Computed values

Crystal, Space group, System, Theory, Remark, Energy of substitution [eV]
Ta10Ga6N, P-31m, "Cd substituting for Ga (Cd_Ga), 1 in 12", TM, doubtful: it includes the strain energy of another functional's geometry, 2.4
Cs2NaTlF6, Fm-3m, "Au substituting for Tl, 1 in 4", DFT-HSE06, doubtful: it includes the strain energy of another functional's geometry, 3.9